Simulation summary

Q: What does LDA give for a nanosheet of ordered GaTe0.5Se0.5 (remark: doubtful)?
A: The IP is 5.52 eV.